DFT results

transition-state theory on optB88-vdW//r2SCAN+rVV10 gives the reaction N-[C2H6ClSi]* + Ru(EtCp)2 → N-Ru(EtCp)* + [C2H6ClSi]EtCp (Ru(EtCp)2 = bis(ethylcyclopentadienyl)ruthenium) at a full inhibitor layer of dichlorodimethylsilane (bound by SiMe2Cl2 + H* → SiC2H6Cl* + HCl; 2.6 per nm²), less one molecule per cell, on a-Si3N4 with 4.3 NH2/nm² and 4.3 NH/nm² (lateral cell area 1.16 nm², under 10 Pa of gas) (remark: not checked against measurements; from a constrained structure, not a true saddle; its edge-sharing tetrahedra may be unusually reactive; one patch of a glass that a learned potential made; the final products' energy is unknown; the slab has a lower form; with estimated vibrations) a log10 of the net rate per site in s⁻¹, ignoring competing reactions (150 °C) of -58.6, a log10 of the net rate per site in s⁻¹, ignoring competing reactions (250 °C) of -47.7 and a log10 of the net rate per site in s⁻¹, ignoring competing reactions (350 °C) of -40.3.

transition-state theory on HSE06-D3(BJ)//r2SCAN+rVV10 predicts that the reaction [C4H10O3P]* + Ru(chd)(CO)3 → [C4H10O3P]Ru(chd)(CO)2* + CO (Ru(chd)(CO)3 = tricarbonyl(1,3-cyclohexadiene)ruthenium) at a full inhibitor layer of butylphosphonic acid (bound by BuPO3H2 + OH* → PC4H10O3* + H2O; 3.4 per nm²) on amorphous SiO2 surface bearing 4.1 OH groups per nm² (lateral cell area 1.45 nm², under 10 Pa of gas) (remark: not checked against measurements; from a constrained structure, not a true saddle; one patch of a glass that a learned potential made; the slab has a lower form; with estimated vibrations) has a log10 of the net rate per site in s⁻¹, ignoring competing reactions (150 °C) of -14.8, a log10 of the net rate per site in s⁻¹, ignoring competing reactions (250 °C) of -12.0 and a log10 of the net rate per site in s⁻¹, ignoring competing reactions (350 °C) of -10.1.

transition-state theory on HSE06-D3(BJ)//r2SCAN+rVV10 predicts that the reaction C4H10O3P* + H* → BuPO3H2 at a full inhibitor layer of butylphosphonic acid (bound by BuPO3H2 + OH* → PC4H10O3* + H2O; 5.4 per nm²) on amorphous Al2O3 surface bearing 7.2 OH groups per nm² (A = 1.11 nm² per cell) (remark: r2SCAN+rVV10 missed its lab check on layers' densities and losses; a higher saddle may lie on the way; one patch of a glass that a learned potential made; other bonds change too; the loss may only thin the layer; the slab has a lower form) has a log10 of the net rate per site in s⁻¹, ignoring competing reactions (150 °C) of -2.9, a log10 of the net rate per site in s⁻¹, ignoring competing reactions (250 °C) of 0.1, a log10 of the net rate per site in s⁻¹, ignoring competing reactions (350 °C) of 2.2 and a log10 of the net rate per site in s⁻¹, ignoring competing reactions (450 °C) of 3.7.